Simulation summary

compound  space group  case  method  remark  result
single Li atom on freestanding 1T-SnS₂ monolayer with one S vacancy in the top S layer  -  adsorption from the upper side, 47 sheet atoms per supercell  r2SCAN+rVV10  -  E_HOMO − E_vac (atom side) -5.13 eV; lowest unoccupied eigenvalue aligned to the electrostatic vacuum potential on the atom's side -4.80 eV
isolated neutral V–Ag atom pair  -  μ < 0 if Ag is δ−, lowest-energy electronic solution found  scalar-relativistic r2SCAN  -  electric dipole moment μ(r = 0.25 Å) 0.34 D; electric dipole moment μ(r = 0.3 Å) 1.20 D; electric dipole moment μ(r = 0.35 Å) 1.98 D; electric dipole moment μ(r = 0.4 Å) 1.44 D; electric dipole moment μ(r = 0.45 Å) -1.97 D; electric dipole moment μ(r = 0.5 Å) -2.01 D
gas-phase dissociative ionization e⁻ + TeMe(NCO) → TeMe + NCO⁺ + 2 e⁻  -  -  ωB97M-V//ωB97X-D3(BJ)  not checked against measurements  thermodynamic threshold energy at 0 K 14.18 eV
aqueous Ge–O cleavage intermediate of Ge(OGeH₃)(OH)₂-OGeH₃ (cluster model for GeO₂) with F⁻ as the attacking species  -  3 further explicit waters, etchant at 1 mol/L, associative path; at this point: adduct  B3LYP-D4/C-PCM  -  Ge-O bond distance (bond to the leaving group) 1.806 Å; length of the new Ge-F bond 1.919 Å; new bond–leaving group bond angle 89 deg
a 2-atom Ta cluster on bare α-Al2O3(0001)  -  lowest form found, unreacted with the surface  DFT-PBEsol  the same calculation in r2SCAN+rVV10 missed its lab check  binding energy per atom relative to isolated adatoms (positive = bound) 1.11 eV; reaction energy for cluster(N) → cluster(N−1) + isolated adatom, all adsorbed 2.21 eV; E/atom above the bulk metal 3.76 eV; per-atom atomisation energy of the adsorbed cluster into gas-phase atoms, leaving the clean slab 5.17 eV
3-atom Sn cluster on clean W₂N(001) in the tetragonal β-Mo₂N structure type  -  adsorbed without reacting with the surface  DFT-PBEsol  the same calculation in r2SCAN+rVV10 missed its lab check; the program warned about an electronic state; the surface is metastable, as it has a lower form  energy of the heaped or upright form less the flat-lying form 6.00 eV
surface reaction CCHCCHC_ads → CCHC_ads + CHC_ads over Ru(0001)  -  -  harmonic transition-state theory on RPBE//rev-vdW-DF2  -  log10 of the forward rate constant in s⁻¹ at 200 °C 1.3; log10 of the forward rate constant in s⁻¹ at 300 °C 3.5; log10 of the forward rate constant in s⁻¹ at 400 °C 5.0; log10 of the site-normalized backward rate constant in s⁻¹ at unit coverages, 300 °C 3.7
Si:HfO₂, monoclinic P21/c, with Si on 6.25% of cation sites and uncompensated V_O on 3.12% of O sites  -  fully relaxed Hf₃₀Si₂O₆₂ supercell, one special quasi-random structure  HSE06 on r2SCAN+rVV10 geometries  not checked against measurements  energy relative to the polar orthorhombic Pca2_1 phase -90.4 meV per formula unit
extra hydrogen atom in an interstitial position near the boundary between Al₂O₃ (amorphous) and In₂O₃(001) (bixbyite)  -  7.3 Å into the bixbyite In2O3 from interface 1, bonded to 1 O at charge +1, bonded to 2 In at charge -1  hybrid DFT (HSE06)  one site in one model; one charge is only metastable; its depth differs with its charge; this method missed its lab check  thermodynamic charge transition level ε(+1/0) above the valence-band maximum of bixbyite In₂O₃ 5.41 eV; transition level below conduction band of bixbyite In2O3 (+1/0) -2.81 eV; ε(+1/0) − E_VBM, a-Al₂O₃ 5.51 eV; CTL (+1/0) depth below the a-Al₂O₃ CBM -0.07 eV; thermodynamic charge transition level ε(+1/-1) above the valence-band maximum of bixbyite In₂O₃ 3.84 eV; transition level below conduction band of bixbyite In2O3 (+1/-1) -1.23 eV
AlN  P6₃mc, #186  ordered alloy with Sc substituting for 1 of 4 Al atoms, wurtzite phase, neutral Al₃ScN₄ cell with P3m1 symmetry, Sc ordered in complete (0001) layers  DFT (r2SCAN)  -  mean a-axis lattice parameter in terms of the host cell 3.194 Å; mean cell parameter c, normalised to the host cell 5.133 Å; ΔV per Sc atom vs. the undoped host 7.6 Å³
adsorbate-free Ag(111) surface  -  ordered monolayer of the phosphonic acid C10H6F17O3P (R-PO(OH)2 → RPO3H* + ½ H2, R = 1H,1H,2H,2H-perfluorodecyl), surface density 2.32 molecules per nm², 1 in each cell  optB88-vdW on rev-vdW-DF2 geometries  not checked against measurements  reaction energy per molecule relative to the uncoated surface and gas-phase molecules (negative = favorable) -2.23 eV
amorphous Ta₂O₅ with a surface OH density of 4.7 nm⁻²  -  etch step *Ta + *OH + HF(g) → *Ta-F + H2O(g) (HF turning OH into H2O), at a site with one Ta that starts bonded to O at 1.88, O at 1.93, O at 1.98, O at 2.01, O at 2.02 and O at 2.14 Å, 1.27 nm² cell  r2SCAN+rVV10  not checked against measurements; a higher saddle may lie on the way; one patch of a glass that a learned potential made; the saddle covers only a later part of the step; the saddle covers only part of the step; the surface is metastable, as it has a lower form  ΔE‡_rev (adsorbed products → TS) 0.35 eV
BaAuSn₃  I4mm, #107  r2SCAN-relaxed structure  HSE06 + Boltzmann transport with a constant mean free path  the same calculation in r2SCAN missed its lab check; so anisotropic that a polycrystal's value can lie far from the mean  1/(e·abs(mean RH)) at 295 K 0.482 ×10²² cm⁻³; Hall mobility μH at 295 K per nanometer of mean free path 4.99 cm2/V·s
Al(N(CH₃)₂)2(Cp)* → Al(N(CH₃)₂)2* + (Cp)* on the Al/Sc-terminated Al₃Sc(111) surface  -  -  RPBE//rev-vdW-DF2  this method puts whole depositions too far uphill  energy change of the surface reaction, each species adsorbed on its own -1.23 eV
adsorbate-free monoclinic HfO₂(1̄11) surface  -  ordered monolayer of the carboxylic acid C12H24O2 (R-COOH → RCOO* + H*, R = undecyl, H* on a surface anion), surface density 4.58 molecules per nm², 2 in each cell  rev-vdW-DF2  -  number of gauche dihedrals in the tail chains 0 per cell; number of adsorbate–surface bonds averaged over the molecules 1.5 per molecule; average length of the bonds between the molecule's oxygen and surface hafnium 2.18 Å
gas-phase reaction SiH3(NMe2) + HF → SiH3F + HNMe2  -  -  CCSD(T)//PBE0-D3(BJ)  not checked against measurements  reaction enthalpy at 298 K -76.6 kJ/mol
α-cristobalite SiO2(101) with 4.9 single silanols per nm²  -  band of the Si-O stretch of OH bonded to Hf and Si (mixed with the motion of the slab's own bonds; one mode per cell) at the reacting site before the step O-HfCl3* + H2S → O-HfCl2(SH)* + HCl (earlier: HfCl4 binds at O-H and loses Cl as HCl), 1.6 nm² cell  r2SCAN+rVV10  such values missed their lab check in r2SCAN+rVV10; less sure, as it couples to atoms that were held  harmonic vibrational wavenumber ν̃ 830 cm⁻¹; harmonic vibrational frequency upon H-to-D isotopic substitution 808 cm⁻¹
c-Si  -  Rhᵢ, N↑ − N↓ equivalent to 2 μB at q = +1 and 1 μB at q = 0  HISS + one-dimensional multiphonon theory with HSE06 coupling  from an extrapolated curve; such values missed their lab check badly, and real capture can be far faster  direct NMP hole capture cross section, 300 K, charge state 0 2e-16 cm²
formation of HCN* and an adsorbed hydrogen atom from CH₂N* on silicon-terminated C49-type TiSi₂(021) (Miller indices for a < c < b)  -  -  r2SCAN+rVV10//rev-vdW-DF2  the same calculation in rev-vdW-DF2 missed its lab check  forward activation barrier from the adsorbed reactant 0.90 eV
β-ZrF₄(100) carrying one extra ZrF₄ formula unit  -  reaction Zr* + 4 F* + 2 Ga(NMe2)3(g) → ZrF2(NMe2)2(g) + 2 GaF(NMe2)2(g) at the added Zr atom (originally bonded to 6 F), in-plane supercell area: 1.54 nm2  ωB97M-V//r2SCAN+rVV10  r2SCAN+rVV10 missed its lab check on which materials etch  ΔE_rxn per atom removed (overall reaction) 2.99 eV
amorphous ternary oxide containing gallium and zinc in a mole ratio of 5 to 1  -  O atom (bonded to 2 Ga and 2 Zn; 3.25 Å from the defect) at interstitial H (charge +1; as a hydroxyl; nearest metals Ga at 2.5 Å, Zn at 2.6 Å, Ga at 2.8 Å, Ga at 3.4 Å and Zn at 3.5 Å)  DFT (r2SCAN)  such values missed their lab check; a learned potential made the glass; includes a lasting rearrangement of the glass  nuclear quadrupole coupling constant C_Q of ¹⁷O 2.30 MHz; ηQ 0.62
one Fe atom on free-standing monolayer h-BN with a single N vacancy  -  -  RPBE on r2SCAN+rVV10 geometries  not checked against measurements; leaving the opening costs more  through-sheet diffusion barrier from above, starting at the landing site 3.18 eV; crossing barrier from the lower face to the upper face, with the landed adatom as initial state 3.18 eV
gas-phase dissociative electron attachment e⁻ + MoO2Cl(OEt) → MoOCl(OEt)⁻ + O  -  -  PBE0-D3(BJ)//ωB97X-D3(BJ)  not checked against measurements  thermodynamic threshold energy at 0 K 4.74 eV
reaction Pt(MeCp)(CH3)3* + O* → Pt(MeCp)(CH2)(CH3)2* + OH* on Pt(111)  -  -  optB88-vdW//rev-vdW-DF2  the same calculation in rev-vdW-DF2 missed its lab check  Ea relative to separately adsorbed reactants 1.30 eV
cleavage of the Si–Si bond in the Si cluster model Si(SiH₃)₂(OH)-SiH₃ by aqueous F⁻  -  no further explicit waters, etchant at 1 mol/L, associative path  ωB97M-V/SMD//B3LYP-D4  this method missed its lab check; with so few waters the separated reactants lie too high, so the etchant seems too reactive  G(product complex) − G(separated reactants) at 25 °C -112.9 kJ/mol
gaseous GeH3(SH)  -  name: (sulfanyl)germane  ωB97M-V//ωB97X-D3(BJ)  not checked against measurements; the ion is at best metastable  EA_adiab -0.14 eV; vertical electron detachment energy of the anion 1.50 eV
an isolated pair of neutral C and Ru atoms  -  lowest electronic state found, spin-unrestricted  scalar-relativistic ωB97M-V  unlike r2SCAN's  N↑ − N↓ at 0.15 Å separation 0.00
monoclinic As₂Te₃  -  Pᵢ  r2SCAN+rVV10  this charge state isn't settled  shortest P–Te bond length, q = +3 2.45 Å; shortest P–As bond length, q = -1 2.40 Å
a-Ga₂O₃  -  O atom (bonded to 3 Ga at 1.84 to 1.99 Å), quenched sample no. 3, free of defects  DFT (r2SCAN)  such values missed their lab check; a learned potential made the glass  nuclear quadrupole coupling constant C_Q of ¹⁷O 4.72 MHz; ηQ 0.47
P21/c HfO₂ with 12.5% of the cations replaced by Sc, charge-balanced by O vacancies at 3.12% site concentration  -  in-plane cell vectors of the polar phase's (111) plane scaled by +2% biaxial strain, own orientation of lowest energy, one special quasi-random Hf₂₈Sc₄O₆₂ cell  DFT (LDA)  not checked against measurements  εr^S (static, mean) 18.1; static κ normal to the film at fixed strain, with the long axis about 55° and the 2-fold axis about 55° off the film normal and the normal in the obtuse angle 19.1; ⟨ε∞⟩ 5.06; minimum principal value of the static relative permittivity tensor at fixed strain 15.6; intermediate principal component of the static permittivity tensor (clamped) 19.3; largest principal static dielectric constant at fixed strain 19.3
InGaZnO₄ (amorphous, quench rate = 3 K/ps)  -  O atom (bonded to 1 In and 2 Ga at 1.86 to 2.12 Å), quenched sample no. 3, free of defects  r2SCAN with semicore states  such values missed their lab check; a learned potential made the glass  nuclear quadrupole coupling constant C_Q of ¹⁷O 4.93 MHz
F-doped Rh Σ5 (210)[001] symmetric tilt grain boundary (fcc)  -  energetically preferred interstitial position, 0.81 nm² of boundary area per solute atom  DFT (r2SCAN)  this method missed its lab check  segregation energy ΔE_seg from a bulk Rh substitutional site (negative if bound) -1.38 eV